Within HSE06+D3, Te in R-3 (at p = 1.5 GPa) is found to have a calculated band-gap energy of 0.84 eV. Experimentally, Te (P3121) at ambient pressure has a band gap of 0.34 eV (crystalline Te).